We ran HSE06 on r2SCAN+rVV10 geometries on monoclinic (P21/c) Hf0.5Zr0.5O2 with Y on 12.5% of the cation sites and W on 6.25% of the cation sites (stress-free, one quasi-random Hf13Zr13Y4W2O64 cell) (remark: not checked against measurements) and found that its highest filled level relative to the polar Pca21 phase's (aligned at the anions) is 0.03 eV and its lowest empty level relative to the polar Pca21 phase's (aligned at the anions) is 0.06 eV. We ran HSE06 on r2SCAN+rVV10 geometries on antipolar orthorhombic (Pbca) ZrO2 with Al on 6.25% of the cation sites and W on 3.12% of the cation sites (stress-free, one quasi-random Zr29Al2WO64 cell) (remark: not checked against measurements) and found that its highest filled level relative to the polar Pca21 phase's (aligned at the anions) is -0.07 eV and its lowest empty level relative to the polar Pca21 phase's (aligned at the anions) is -0.08 eV. We ran HSE06 on r2SCAN+rVV10 geometries on HfO2:La,Y (antipolar Pbca, La = 3.12% of cations, Y = 3.12% of cations, compensating V_O = 1.56% of O sites) (fully relaxed, single Hf30LaYO63 SQS) (remark: not checked against measurements) and found that its highest filled level relative to the polar Pca21 phase's (aligned at the anions) is -0.08 eV and its lowest empty level relative to the polar Pca21 phase's (aligned at the anions) is 0.13 eV. We ran HSE06 on r2SCAN+rVV10 geometries on antipolar Pbca ZrO2 with a cation-site Ca fraction of 3.12% and O-site vacancy fractions of 1.56% compensating plus 3.12% uncompensated (fully relaxed, single Zr31CaO61 SQS) (remark: not checked against measurements) and found that its highest filled level relative to the polar Pca21 phase's (aligned at the anions) is -0.17 eV and its lowest empty level relative to the polar Pca21 phase's (aligned at the anions) is -0.05 eV. When tetragonal (P42/nmc) Hf0.5Zr0.5O2 with Y on 12.5% of the cation sites and F on 6.25% of the anion sites (stress-free, one quasi-random Hf14Zr14Y4O60F4 cell) is calculated with HSE06 on r2SCAN+rVV10 geometries (remark: not checked against measurements), the highest filled level relative to the polar Pca21 phase's (aligned at the anions) is -0.07 eV and the lowest empty level relative to the polar Pca21 phase's (aligned at the anions) is 0.07 eV. When tetragonal P42/nmc HfO2 with Ca and Ta substituting 3.12% and 6.25% of the cations, respectively (fully relaxed, single Hf29Ta2CaO64 SQS) is calculated with HSE06 on r2SCAN+rVV10 geometries (remark: not checked against measurements; the tetragonal cell is distorted, and is tetragonal only on average), the highest filled level relative to the polar Pca21 phase's (aligned at the anions) is -0.05 eV and the lowest empty level relative to the polar Pca21 phase's (aligned at the anions) is 0.05 eV.